Computed values

Cu2MgGeTe4(101) slab (space group I-42m) by r2SCAN → surface energy 0.42 J/m2
double perovskite Ca2MnReO6 by HSE06 → calculated band gap 1.40 eV
Cu2CdSnSeS3(010) slab (space group Cm) by r2SCAN+rVV10 → surface energy 0.74 J/m2
N2SeS2O2(40-1) slab (space group C2/c) by r2SCAN+rVV10 → surface energy 0.19 J/m2
Ba16Hf3Ti12SiO48 (space group R3m), spin polarisation off by HSE06 → volume 13.1 Å³/atom
Tm3Pd8Sb4 (space group Fm-3m) by PBEsol → density 11.18 g/cm³, energy above competing phases 16 meV/atom, states at Fermi level 0.58 per eV per atom
ordered PbZr0.5Ti0.5O3 (space group I4mm) by HSE06 with spin-orbit coupling → excess of the least direct gap over the band gap with spin-orbit coupling in HSE06 0.47 eV
Bi3Cd5O12 (space group P-62m) by r2SCAN → density 8.54 g/cm³, energy above competing phases 49 meV/atom, cohesive energy 3.41 eV/atom, states at Fermi level 0.10 per eV per atom